compound	system	method	remark	initial-state oxygen 1s core-electron binding energy minus its mean value in the film without defects [eV]	initial-state O 1s core-level binding energy shift relative to the same atom in the defect-free structure [eV]
low-density amorphous InGaZnO4 (5.24 g/cm³)	O atom (bonded to 2 Ga and 1 Zn; 2.66 Å from the defect) at interstitial H (charge +1; as a hydroxyl; nearest metals Zn at 2.5 Å, Zn at 2.5 Å, In at 2.8 Å, In at 2.8 Å and Ga at 2.9 Å)	r2SCAN	not checked against measurements; a learned potential made the glass; includes a lasting rearrangement of the glass; without the cell's charged background, about 0.2 eV higher per unit of positive charge; with the core hole its sign may differ	0.37	0.13